Sn₈RhRu₃ in P422, No. 89, +2% equibiaxial strain in (100), other strain components zero
functional: AM05
density of states within about 0.4 eV of the Fermi energy: 0.599 states/eV per atom

Ir₂NbTaLa in F222, No. 22
functional: LDA
density of states within about 0.4 eV of the Fermi energy: 0.657 states/eV per atom

AuMgF₄ in P2₁/c, No. 14
functional: MS1
density of states within about 0.4 eV of the Fermi energy: 0.270 states/eV per atom

Sc₃SiC in Pm3̄m, No. 221
functional: TPSS
density of states within about 0.4 eV of the Fermi energy: 0.437 states/eV per atom

Ta2FeZn3 in R-3m, on the lattice of Zr2FeZn3
functional: r²SCAN
density of states within about 0.4 eV of the Fermi energy: 0.721 states/eV per atom
maximum atom-resolved spin moment: 2.827 μ_B

HgZnPd₂Pt₈ in I4/mmm, No. 139
functional: r²SCAN
density of states within about 0.4 eV of the Fermi energy: 1.086 states/eV per atom

Ta₂Ti₂SeS in Imma, No. 74
functional: rVV10
density of states within about 0.4 eV of the Fermi energy: 0.611 states/eV per atom
G_VRH: 45.05 GPa
polycrystalline Young's modulus (Hill): 110.7 GPa
highest phonon frequency at q = 0 for the cell used in the calculation: 322.4 1/cm
alloy formation enthalpy from the P4/nmm parent compounds TiTaSe and TiTaS: 3.118 meV/atom
Poisson's ratio (Hill): 0.229

Pb2NiN2 in Fmmm
functional: LDA
density of states within about 0.4 eV of the Fermi energy: 0.731 states/eV per atom
maximum atom-resolved spin moment: 0.000 μ_B

ZnPdSc₂ in P4/mmm, No. 123
functional: PBEsol
density of states within about 0.4 eV of the Fermi energy: 0.728 states/eV per atom
highest phonon frequency at q = 0 for the cell used in the calculation: 253.5 1/cm

Hf4SSe5Te2 in Pm
functional: LDA
density of states within about 0.4 eV of the Fermi energy: 0.376 states/eV per atom

PtIn in R-3m
functional: LAK
density of states within about 0.4 eV of the Fermi energy: 0.335 states/eV per atom

Ag₃Pt in Pm3̄m, No. 221
functional: LAK
density of states within about 0.4 eV of the Fermi energy: 0.251 states/eV per atom

Zn₄InMg₃Ca₂ in C222, No. 21
functional: r²SCAN+rVV10
density of states within about 0.4 eV of the Fermi energy: 0.484 states/eV per atom

Re₃C in P6̄m2, No. 187
functional: vdW-DF3-opt2
density of states within about 0.4 eV of the Fermi energy: 0.440 states/eV per atom

L12 Pt₃Zr in Pm3̄m, No. 221
functional: TM
density of states within about 0.4 eV of the Fermi energy: 0.289 states/eV per atom

Zr₂Si₂TeSe in P4mm, No. 99
functional: r²SCAN
density of states within about 0.4 eV of the Fermi energy: 0.180 states/eV per atom